[LAK on r²SCAN geometries] amorphous InGaZnO4, In atom (neighbours O at 2.05, 2.08, 2.12, 2.13 and 2.45 Å; nearest metal Ga at 3.03 Å; 4.11 Å from the defect) at an O vacancy (charge +1; the missing O was bonded to 1 In and 3 Zn; nearest metals Zn at 2.0 Å, In at 2.1 Å, Zn at 2.2 Å, Zn at 2.5 Å and Zn at 3.4 Å) (remark: a learned potential made the glass; it may ionize in a larger cell; this form is never the stable one in HSE06): atomic s spin population ρs in the PAW sphere = 0.004 electrons, p component of the local spin magnetization in the PAW sphere = 0.001 electrons, on-site d spin population (PAW sphere) = 0.000 electrons
[TASK] vacant O site near the boundary between non-crystalline HfO2 and non-crystalline InGa3Zn2O8, 2.0 Å into the amorphous HfO2 from interface 1, at a site bonded to 3 Hf + 1 Zn (remark: one site in one model; includes a wider rearrangement of the stack; a charge may be bound only by the small cell; a lower structure may be missing; the same calculation in HSE06 missed its lab check): spacing of the (q/q−1) and (q+1/q) charge transition levels, U_eff = ε(q/q−1) − ε(q+1/q), at q = +1 = -1.39 eV
[r2SCAN meta-GGA] fluorine solute at the Σ5 (310)[001] coincidence-site-lattice symmetric tilt boundary in bcc tungsten, most stable interstitial site, one solute atom per 0.79 nm² (remark: this method missed its lab check): energy of the segregated solute minus that of the solute on a substitutional site in bulk W = -2.91 eV
[r²SCAN+rVV10] fluorinated monoclinic ZrO2(-111), with 18.0 F per nm², ligand transfer F* + AlCl3 → Cl* + AlFCl2, which hands Cl to a top Zr atom (originally bonded to 5 F and 3 O), 1.33 nm² cell (remark: the starting site has a lower form; the surface is metastable, as it has a lower form): zero-point vibrational energy correction to the barrier from the adsorbed state = -0.01 eV, ZPE correction to the transition-state energy (vs. separated reactants) = 0.03 eV, zero-point correction to the adsorption energy before reaction = 0.04 eV, ZPE correction to the reaction energy (separated reactants → separated products) = 0.00 eV
[HISS + one-dimensional multiphonon theory with HSE06 coupling] monoclinic hafnium oxide (No. 14), copper-on-hafnium substitution, net spin 1 μB at charge 0 and 2 μB at charge -1, in a metastable form at charge -1 (remark: the same atoms are lower as another defect; the host also self-traps holes; near or past the s-wave limit, so it only shows fast capture; such values missed their lab check badly, and real capture can be far faster): hole trapping cross-section at 300 K, direct multiphonon mechanism, trap charge -1 before capture = 1.2e-14 cm²
[HSE06-D3(BJ)//r²SCAN+rVV10 with a CCSD(T) cluster correction] α-cristobalite SiO2(101) surface with 4.9 single silanols/nm², etch step (*O)3Si(CF3) + HF(g) + H2O(g) → (*O)2SiF(CF3) + *OH + H2O(g) (HF breaking the Si-O back bond, with H2O as the proton's relay), 1.63 nm² cell (remark: not checked against measurements; a better way to the gas may need less; the product is barely a minimum): desorption energy of the gas-phase product = 0.63 eV
[ωB97X-D3(BJ)] gaseous In(OSiH3)⁺, doublet, cation of: (siloxo)indium: stockholder (Hirshfeld) charge on In = 1.00 e, Hirshfeld charge on the siloxo ligand = 0.00 e, unpaired spin population on indium from Hirshfeld analysis = 0.57, Hirshfeld spin population on the siloxo ligand = 0.42
[PBEsol + non-self-consistent spin-orbit coupling on rescaled r²SCAN geometries] Nb (niobium) (No. 229), unsupported (111) film with a thickness of 1.15 nm, made, 12 atomic layers, 300 K, current along [10-1] (remark: not checked against measurements; functionals differ widely on its moments): width-normalized ballistic conductance = 7.91 G₀/nm, area-specific ballistic conductance G_bal/A = 0.539 ×10¹⁵ S/m², ballistic conductance per unit area relative to bulk = 0.282, σ/σ_bulk (same constant τ) = 0.109